Calculated properties

GW (G0W0 from r²SCAN) predicts that cubic Cu6Se8SnW in F-43m has a calculated band gap with SOC of 0.96 eV.
HSE06 gives a disordered solid solution of Sr1.125Ba1.875GeO in Pnma a calculated band gap with SOC of 0.59 eV and a calculated band-gap bowing of 0.15 eV.
HSE06 predicts that monoclinic AuLaOSe in P21 has a calculated band gap with SOC of 2.07 eV and a calculated minimum direct band gap with spin-orbit coupling of 2.10 eV.
GW (G0W0 from r²SCAN) gives orthorhombic LaO3 in Cmcm a calculated band gap with SOC of 1.58 eV.
GW (G0W0 from r²SCAN) gives tetragonal O4SnV in I41md a calculated band gap with SOC of 1.40 eV.